Simulation summary

Q: What does r2SCAN+rVV10 give for Ca3Bi4Cr2O19 [R-3]?
A: The calculated energy band gap is 1.87 eV.

Task: estimate the HSE result for TmBiS3 [P213] (remark: 4f levels left out).
Answer: calculated energy band gap 2.72 eV

Q: What does r²SCAN give for TaGa2 [I4/mmm]?
A: The calculated energy band gap is 0.00 eV.

Task: estimate the GW (G0W0 from r2SCAN) result for zinc diselenite [Pbcn] (start: r²SCAN).
Answer: calculated energy band gap 5.28 eV

Q: What does r2SCANh give for tetragonal barium tungstate?
A: The calculated energy band gap is 6.17 eV.

Task: estimate the HSE result for iron orthosilicate [Pnma].
Answer: calculated energy band gap 3.13 eV

Task: estimate the HSE result for OsAs2Se [P1].
Answer: calculated energy band gap 0.75 eV

Q: What does DD-r2SCANH with spin-orbit coupling give for KRe8Te8Se8Cl31 [P1]?
A: The calculated energy band gap is 2.40 eV.

Task: estimate the HSE result for Ruddlesden-Popper Ba2SnO4 [I4/mmm].
Answer: calculated energy band gap 4.46 eV

Task: estimate the HSE result for Zr2TiGeO8 [I-4].
Answer: calculated energy band gap 4.92 eV

Task: estimate the HSE result for Mg2ZnBeTe4 [I-4].
Answer: calculated energy band gap 3.08 eV

Task: estimate the HSE result for HoMo2SbO9 [C2/c] (remark: 4f levels left out).
Answer: calculated energy band gap 4.21 eV

Task: estimate the r2SCANh result for NaZn5V5O17(SO4) [P1].
Answer: calculated energy band gap 3.85 eV

Task: estimate the DD-r2SCANH with spin-orbit coupling result for Na2CaBr4 [I4/mmm].
Answer: calculated energy band gap 7.20 eV

Task: estimate the HSE result for AcB3O6 [C2/c].
Answer: calculated energy band gap 7.22 eV

Q: What does HSE give for KGe3As3 [C2/m]?
A: The calculated energy band gap is 1.44 eV.